| formula | symmetry | system | functional | result |
|---|---|---|---|---|
| Zr2S | No. 194 | - | HSE06 | theoretical band gap 0.0 eV |
| Fe5Pt4Pd | Pmmm | - | AM05 | density of states within about 0.2 eV of the Fermi level 0.655 states/eV per atom; spin polarisation near the Fermi level -41.08 %; largest spin moment on one atom 2.872 μB |
| Ni4ZrSb | No. 216 | under biaxial strain of +1.2% in the (001) plane | HSE03 | density of states within about 0.2 eV of the Fermi level 0.143 states/eV per atom; spin polarisation near the Fermi level -3.06 %; largest spin moment on one atom 0.464 μB |
| FeTa5 | No. 65 | (010)-layered antiferromagnetic order | r²SCAN | density of states within about 0.4 eV of the Fermi level 0.986 states/eV per atom; largest spin moment on one atom 1.757 μB; energy relative to the ferromagnetic start -17.64 meV per Fe atom |
| Tl2PtF6 | No. 164 | uniaxial strain ε = -3% along [1-100] | r²SCAN | theoretical band gap 2.6 eV |
| Pd2Ni2Ba2Sb3 | No. 119 | - | HSE06 | energy of formation -0.7 eV per atom |
| NbW2S5Te | No. 156 | - | GFN1-xTB (tight binding) | volume 17 Å³ per atom |
| Ti2V2Si4As3P | I4mm | - | r²SCAN | bulk modulus 148 GPa |